First-principles data

| Compound | System | Functional | Remark | Result |
|---|---|---|---|---|
| amorphous SiO2 with 4.1 OH groups/nm² | N atom (in C6H16N2Zr; bonded to 2 C and Zr; one of 2 alike) of the adsorbed product of the step O-H* + O-Zr(NEtMe)3* → (O)2Zr(NEtMe)2* + HNEtMe (earlier: Zr(NEtMe)4 binds at O-H and loses NEtMe as HNEtMe), adsorption density 0.69 nm⁻² | PBEsol ΔSCF on r²SCAN+rVV10 geometries | not checked against measurements; one small patch, and a learned potential made the glass; the surface is metastable, as it has a lower form; the product may have lower forms | ΔEB(N 1s) relative to N bound to 2 C and Zr in TEMAZr vapor 0.59 eV |
| Si0.5Ge0.5(100)-2×1 with 1 ML of H (one on every dimer atom) | N atom (in C6H18AlN3; bonded to 2 C and Al; one of 2 alike) of reacted Al(NMe2)3 (inserted into a surface Ge-Si bond), adsorption density 0.82 nm⁻² | PBEsol ΔSCF on r²SCAN+rVV10 geometries | not checked against measurements; one random arrangement of the alloy; other products may be lower | binding-energy shift of the N 1s photoelectron peak relative to N attached to 2 C and one Al in gaseous tris(dimethylamino)alane -1.36 eV |
| Si3N4 on polar-face Al0.25Ga0.75N | N atom (bonded to 1 H at 1.03 Å and 2 Si at 1.72 to 1.75 Å; 2.5 Å from the defect's centre; 2.6 Å into the amorphous Si3N4 from the interface at the metal face (0001) of Al0.25Ga0.75N) at an N dangling bond (backed by two Si and one Ga) (charge 0; spin moment 1 μB; 1.1 Å into the amorphous Si3N4 from the interface at the metal face (0001) of Al0.25Ga0.75N) in a stack | HSE06 ΔSCF | atoms' shifts narrowly missed their lab check; one small model of the interface; the mean of any spin-split line; includes this model's interface dipole | shift in the nitrogen 1s core-electron binding energy from its mean inside the pristine Al0.25Ga0.75N 0.31 eV |
| pseudomorphic Al0.25Ga0.75N on GaN(0001) | N atom (bonded to 1 Al at 1.87 Å and 3 Ga at 1.93 to 1.99 Å; 3.3 Å from the defect's centre; 1.1 Å into the Al0.25Ga0.75N from the interface at the Ga face (0001) of GaN) at an N vacancy (charge -1; 1.6 Å into the GaN from the interface at the Ga face (0001) of GaN) in a stack | HSE06 ΔSCF | atoms' shifts narrowly missed their lab check; one small model of the interface; the alloy is an ordered stand-in | defect-induced shift in the N 1s binding energy of the same atom -0.75 eV |
| bare (-111) surface of monoclinic ZrO2 | N atom (bonded to 2 C and Hf) of intact adsorbed HfCp(NMe2)3, adsorption density 0.75 nm⁻² | r²SCAN ΔSCF on r²SCAN+rVV10 geometries | not checked against measurements | core-level N 1s binding-energy shift relative to N bonded to 2 C and Hf in gaseous HfCp(NMe2)3, a mean over 3 such atoms -0.38 eV; ΔBE_initial(N 1s) vs. N bonded to 2 C and Hf in gas-phase HfCp(NMe2)3, 3-atom mean 0.74 eV; final-state (screening) part of the N 1s shift relative to N bonded to 2 C and Hf in gaseous HfCp(NMe2)3, a mean over 3 such atoms -1.12 eV |
| Si(110), with one H on each top Si atom | N atom (in F2HN, which has no bond to the surface; bonded to H and 2 F; donating an H bond to F) of reacted NF3 (split into F2HN (with H from the slab, with no bond to the surface) and F (on Si)), coverage 0.80 per nm² | PBEsol ΔSCF on r²SCAN+rVV10 geometries | not checked against measurements; other products may be lower; less sure, as electrons probably drifted into a level that the hole pulls down; a charge-transfer final state, so the main line may lie higher | N 1s CLS relative to N coordinated to 3 F in an isolated NF3 molecule -6.12 eV |
| bare (111)-oriented copper surface | N atom (bonded to 2 C and As; one of 2 alike) of intact adsorbed As(NMe2)3, adsorption density 1.14 nm⁻² | r²SCAN ΔSCF on r²SCAN+rVV10 geometries | not checked against measurements; the hole is probably overscreened in this small cell | core-level N 1s binding-energy shift (relative to N bonded to 2 C and As in gaseous As(NMe2)3, after adding the adsorbate-free surface's work function) 0.13 eV; final-state (screening) part of the N 1s shift (relative to N bonded to 2 C and As in gaseous As(NMe2)3, after adding the adsorbate-free surface's work function) -1.88 eV |
| clean (101) face of TiO2 in the anatase structure | N atom (in C4H12HfN2; bonded to 2 C and Hf) of the adsorbed product of the step Hf(NMe2)3* → Hf(NMe2)2* + NMe2* (earlier: Hf(NMe2)4 dissociates at its bond to NMe2), adsorption density 0.86 nm⁻² | HSE06 ΔSCF on r²SCAN+rVV10 geometries | not checked against measurements; the product may have lower forms | N 1s CLS vs. the N site with one Hf and 2 C as bonded neighbours in gas-phase TDMAHf -0.02 eV |